Sn3Cu12Sb (space group Pmm2) by LAK → density of states within about 0.4 eV of the Fermi level 0.229 states/eV per atom
germanium oxide (space group C2/c) by PBE → formation energy -1.6 eV per atom; vs measured: GeO2 (phase not stated): formation enthalpy = -538 kJ/mol (298 K)
WPtSe4 (space group P2/m) by r²SCAN+rVV10 (remark: doubtful: it includes the strain energy of another functional's geometry) → formation energy -0.3 eV per atom
CdGeAs2 (space group Aem2), +1.6% biaxial strain in the (100) plane by PBEsol → energy relative to the unstrained cell 4.248 meV/atom, mean in-plane stress, positive in tension 1.728 GPa
RuTiSi (space group Pnma), +4.5% [001]/[010] shear strain by PBEsol → density of states within about 0.4 eV of the Fermi level 0.628 states/eV per atom
LaTlCs2Cl6 (space group Fm-3m) by RPBE → volume 42 Å³ per atom
HfZr2O6 (space group I4/mmm) by r²SCAN → volume 11 Å³ per atom
Zr2LaNaO6 (space group Pmma), Pmma ordering, 33% unlike pairs by SevenNet-0+D3(BJ) (machine-learned potential) → volume 14 Å³ per atom
KSrCO3F (space group P-6m2), -0.75% uniaxial strain along [0001] by r²SCAN → energy relative to the unstrained cell 0.296 meV/atom, uniaxial stress, positive in tension -0.807 GPa
Pb2ScSbO6 (space group P4/mmm), under 4 GPa by r²SCAN → volume 13 Å³ per atom
Cr2Si (space group P-3m1), -2.4% (11-20) biaxial strain, out-of-plane dimension fixed by PBE (remark: doubtful) → mean distance to the nearest neighbour 2.402 Å, shortest distance from Cr to its first shell of neighbours 2.393 Å, longest distance from Cr to its first shell of neighbours 2.906 Å
PbZrBa2O6 (space group Fm-3m), -3% (001) biaxial strain, out-of-plane dimension fixed by HSE06@PBE → calculated smallest direct gap 4.405 eV